interstitial Ga near the interface of amorphous HfO2 on amorphous In3GaZn2O8, 0.6 Å into the amorphous In3GaZn2O8 from interface 2, bonded to 6 O at charge +3 by TASK (remark: one site in one model; shallow levels aren't counted; includes a wider rearrangement of the stack) → stable charge state across the a-In3GaZn2O8 band gap 3 e